tetragonal NbO(AsO4) (P4/n, no. 85), titanium-for-niobium substitution, at the chemical potential limit most favorable to the defect by r2SCAN with HSE06 band edges (remark: further charges may be stable) → formation energy with Fermi level at valence band top (charge +2) -0.73 eV, formation energy with Fermi level at valence band top (charge 0) 1.86 eV, formation energy with Fermi level at valence band top (charge -1) 3.28 eV
tetragonal Ba4Zr3O10 (I4/mmm, no. 139), barium antisite on the zirconium site, 4e (0, 0, 0.14), under optimal growth conditions for forming this defect by r2SCAN with HSE06 band edges (remark: further charges may be stable) → formation energy with Fermi level at valence band top (charge 0) 3.79 eV, formation energy with Fermi level at valence band top (charge -2) 7.42 eV
yavapaiite-type BaGe(PO4)2, aluminum-for-germanium substitution, at the chemical potential limit most favorable to the defect by r2SCAN with HSE06 band edges (remark: further charges may be stable) → formation energy with Fermi level at valence band top (charge 0) 0.94 eV
triclinic ordered Hf0.875Zr0.125O2 (P1, no. 1), fluorine-for-oxygen substitution, at (0.19, 0.55, 0.4) on Wyckoff site 1a, growth optimized to form this defect by r2SCAN with HSE06 band edges → formation energy with Fermi level at valence band top (charge 0) 0.95 eV
monoclinic Ca2V2O7 (C2/m, no. 12), calcium antisite on the vanadium site, at the chemical potential limit most favorable to the defect by r2SCAN with HSE06 band edges → formation energy with Fermi level at valence band top (charge +2) 1.18 eV, formation energy with Fermi level at valence band top (charge +1) 2.65 eV, formation energy with Fermi level at valence band top (charge 0) 5.86 eV, formation energy with Fermi level at valence band top (charge -2) 10.37 eV
α-Si3N4 (P31c), Re on Si's site, site 6c at 0.08 0.51 0, in the growth that favours it most by r2SCAN with HSE06 band edges → formation energy with Fermi level at valence band top (charge +3) 0.75 eV, formation energy with Fermi level at valence band top (charge +2) 0.80 eV, formation energy with Fermi level at valence band top (charge +1) 1.59 eV, formation energy with Fermi level at valence band top (charge 0) 4.25 eV, formation energy with Fermi level at valence band top (charge -1) 7.99 eV, formation energy with Fermi level at valence band top (charge -2) 13.30 eV
CaCu2O4 (I41/a), interstitial Cu, in equilibrium with the phases into which the crystal would decompose by r2SCAN with HSE06 band edges → formation energy with Fermi level at valence band top (charge +3) -0.44 eV, formation energy with Fermi level at valence band top (charge +2) -0.38 eV
rhombohedral Li4TaNb3O12 (R3, no. 146), lithium antisite on the niobium site, at (0, 0, 0.11) on Wyckoff site 3a, growth optimized to form this defect by r2SCAN with HSE06 band edges (remark: further charges may be stable) → formation energy with Fermi level at valence band top (charge +2) 3.37 eV, formation energy with Fermi level at valence band top (charge +1) 3.43 eV, formation energy with Fermi level at valence band top (charge 0) 5.32 eV, formation energy with Fermi level at valence band top (charge -1) 7.44 eV, formation energy with Fermi level at valence band top (charge -2) 9.97 eV, formation energy with Fermi level at valence band top (charge -4) 13.48 eV
triclinic Ag3Cu3P2S8 (P1, no. 1), manganese-for-copper substitution, at (0.49, 0.86, 0.75) on Wyckoff site 1a, growth optimized to form this defect by r2SCAN with HSE06 band edges → formation energy with Fermi level at valence band top (charge +1) -0.17 eV, formation energy with Fermi level at valence band top (charge 0) 1.45 eV
monoclinic Ca2LaNbO6 (Pc, no. 7), tungsten-for-niobium substitution, at the chemical potential limit most favorable to the defect by r2SCAN with HSE06 band edges → formation energy with Fermi level at valence band top (charge +1) -3.35 eV, formation energy with Fermi level at valence band top (charge 0) 0.73 eV, formation energy with Fermi level at valence band top (charge -1) 5.24 eV
β-Cs2I4O11, carbon-for-oxygen substitution, 4e site (0.06, 0.75, 0.72), in equilibrium with the decomposition products of the host by r2SCAN with HSE06 band edges → formation energy with Fermi level at valence band top (charge +4) -1.80 eV, formation energy with Fermi level at valence band top (charge +1) 2.42 eV
perovskite SrSnO3 (Pnma, no. 62), chlorine-for-oxygen substitution, growth environment most conducive to this defect, lattice site 4c (0.49, 0.25, 0.57) by r2SCAN with HSE06 band edges (remark: further charges may be stable) → formation energy with Fermi level at valence band top (charge +1) -0.29 eV